Computed values

Ga₂Se₅ (#87), substitutional tin impurity at the gallium site, 1 in 8
functional: LDA
remark: doubtful
net μ_spin per cell: 0.006 Bohr magnetons
highest spin magnetic moment among all atomic sites: 0.001 Bohr magnetons

Cd2HgS3 (Cm), Cu substituting for Cd (site 4 of 4), 1 in 12
functional: PBEsol+D3
remark: doubtful
net μ_spin per cell: 0.245 Bohr magnetons
highest spin magnetic moment among all atomic sites: 0.078 Bohr magnetons

HfGe₂SiO₈ (#6), neutral vacant germanium site (site 1 of 2), 48-atom cell
functional: N12
remark: doubtful: the moment doesn't fit the electron count, so bands are partly filled on this k-mesh
net μ_spin per cell: 3.889 Bohr magnetons
highest spin magnetic moment among all atomic sites: 0.619 Bohr magnetons

FeCa₆N₅ (#193), neutral fluorine interstitial, 24-atom cell
functional: HISS
net μ_spin per cell: 5 Bohr magnetons
highest spin magnetic moment among all atomic sites: 2.483 Bohr magnetons

Ba2OsH6 (Fm-3m), neutral H vacancy, 36-atom cell
functional: r2SCAN
net μ_spin per cell: 1 Bohr magnetons
highest spin magnetic moment among all atomic sites: 0.266 Bohr magnetons

wadsleyite (Mg2SiO4) (Imma), Ga substituting for Si, 1 in 4
functional: PBEsol
net μ_spin per cell: 1 Bohr magnetons
highest spin magnetic moment among all atomic sites: 0.319 Bohr magnetons

In3Ga4AsSb6 (Cm), neutral In-on-Sb antisite (site 1 of 6), 42-atom cell
functional: SCAN+rVV10
remark: doubtful: the moment doesn't fit the electron count, so bands are partly filled on this k-mesh
net μ_spin per cell: 0.865 Bohr magnetons
highest spin magnetic moment among all atomic sites: 0.079 Bohr magnetons

Ga₃In₃STe₅, neutral vacant gallium site (next to 1 In and 3 Te) in a sheet, 60-atom cell
functional: PBEsol
net μ_spin per cell: 1 Bohr magnetons
highest spin magnetic moment among all atomic sites: 0.203 Bohr magnetons

stannite ZnCu₂GeSe₄ (#121), substitutional iron impurity at the zinc site, 1 in 4
functional: PBEsol+U
net μ_spin per cell: 4 Bohr magnetons
highest spin magnetic moment among all atomic sites: 3.627 Bohr magnetons

RbPS3 (Immm), Sn substituting for P, 1 in 8
functional: HSE06
remark: doubtful
net μ_spin per cell: 1 Bohr magnetons

ZnN6 (C2), neutral N vacancy (site 6 of 8), 42-atom cell
functional: r2SCAN+D3(BJ)-ATM
net μ_spin per cell: 1 Bohr magnetons
highest spin magnetic moment among all atomic sites: 0.195 Bohr magnetons

Cs2SnBr2Cl4 (I4/mmm), Te substituting for Br, 1 in 8
functional: PBEsol
net μ_spin per cell: 1 Bohr magnetons
highest spin magnetic moment among all atomic sites: 0.414 Bohr magnetons